DFT results

Calculations on the band of the symmetric Mo-N stretch of NH2 bonded to two Mo (one mode per cell) at the reacting site before the step NH2* → NH* + H* (earlier: NH2 is adsorbed alone) on Mo(110) with no preadsorbed species (1.1 nm² per periodic cell) with rev-vdW-DF2 (remark: not checked against measurements) yield an infrared intensity (per cell, field normal to the surface) of 0.7 km/mol.
Calculations on the band of the symmetric N-C stretch of CH3 bonded to N (3 modes per cell) at the reacting site after the step Zr-O-H* + Hf(NMe2)4 → Zr-O-Hf(NMe2)3* + HNMe2 (earlier: ZrCl4 binds at O-H and loses Cl as HCl, then H2O replaces the grafted group's Cl with OH, releasing HCl (three times)) on α-cristobalite SiO2(101) slab bearing 4.9 single silanols (≡Si-OH) per square nanometer of surface (1.6 nm² per periodic cell) with r²SCAN+rVV10 (remark: not checked against measurements; the product may have lower forms) yield an infrared intensity (per cell, field normal to the surface) of 130 km/mol.
With r²SCAN+rVV10, we obtain for the band of the C-C stretch of CH bonded to two C and Ru (the lower in wavenumber of 2 such; one mode per cell) at the reacting site after the step O-H* + RuCp2 → O-Ru(C5H5)* + CpH on hydroxylated monoclinic HfO2(-111), with 2.3 terminal OH and 2.3 bridging OH per nm² (1.3 nm² cell) (remark: not checked against measurements; the product may have lower forms) an infrared intensity (per cell, field normal to the surface) of 7.0 km/mol.
Calculations on the band of the Ti-O stretch of OH bonded to Ga and Ti (mixed with the Ga-O stretch of O bonded to Ga and Ti; one mode per cell) at the reacting site after the step O-H* + TiCl4 → O-TiCl3* + HCl on amorphous InGaZnO4 slab bearing 6.9 OH per square nanometer of surface (1.2 nm² per periodic cell) with r²SCAN+rVV10 (remark: not checked against measurements; one small patch, and a learned potential made the glass; the product may have lower forms) yield an infrared intensity (per cell, field normal to the surface) of 42 km/mol.